First-principles data

cubic inverse perovskite Ca3GeO, conduction-band electrons
functional: r2SCAN + spin-orbit coupling
remark: The undoped crystal's own electrons and holes change the coefficient by 10 μV/K or more up to 10¹⁹ per cm³ at 600 K and up to 10¹⁹ at 900 K, and the second set's often at heavier doping and lower temperature too. Those values, of which some even have their sign reversed, hang on the gap, and on giving electrons and holes the same relaxation time. r2SCAN usually makes a gap too narrow. HSE06 gives these bands a gap of 0.44 eV
Seebeck coefficient at 300 K (doping 1e+18 per cm³): -317 μV/K
Seebeck coefficient at 300 K (doping 1e+19 per cm³): -150 μV/K
Seebeck coefficient at 300 K (doping 1e+20 per cm³): -55 μV/K